{"compound": "AlCl2I", "space_group": "C2/m", "method": "r2SCAN+D3(BJ)", "mean Al-site bond distance (CN = 4) [Å]": 2.272}
{"compound": "Al2PAs", "space_group": "C2/m", "method": "DFT (r2SCAN)", "mean Al-site bond distance (CN = 4) [Å]": 2.476}
{"compound": "Al₅P₃As₂", "space_group": "C2", "method": "DFT (r2SCAN)", "mean Al-site bond distance (CN = 4) [Å]": 2.407}
{"compound": "Al4SeS3", "space_group": "Cm", "method": "r2SCAN+D3(BJ)", "mean Al-site bond distance (CN = 4) [Å]": 2.401}
{"compound": "In3AlAsSb3", "space_group": "Pm", "method": "DFT (r2SCAN)", "mean Al-site bond distance (CN = 4) [Å]": 2.664}
{"compound": "MgAgAlTe₃", "space_group": "Cm", "method": "hybrid DFT (HSE06)", "mean Al-site bond distance (CN = 4) [Å]": 2.648}
{"compound": "AgZnAlS3", "space_group": "Cm", "method": "hybrid DFT (HSE06)", "mean Al-site bond distance (CN = 4) [Å]": 2.275}
{"compound": "Al₂Ga₂NAs₃", "space_group": "Cm", "method": "DFT (r2SCAN)", "mean Al-site bond distance (CN = 4) [Å]": 2.342}
{"compound": "CdAl₂Te₂Se₂", "space_group": "C2", "method": "hybrid DFT (HSE06)", "mean Al-site bond distance (CN = 4) [Å]": 2.516}